HSEsol gives Ir2La2MgLiSi4 [C222, orthorhombic] a calculated bandgap of 0.00 eV.
DFT (PBEsol) predicts that NiPtFe4 [P6/mmm, hexagonal] (-1% biaxial strain in the (0001) plane) has a calculated bandgap of 0.00 eV.
HSE12 gives FeCo3Pd [P-1] (P-1 order with 62% unlike pairs) a calculated bandgap of 0.00 eV.
BEEF-vdW gives Gd2BiO2 [I4/mmm] (+4.5% shear strain between [100] and [001]) a calculated bandgap of 0.00 eV.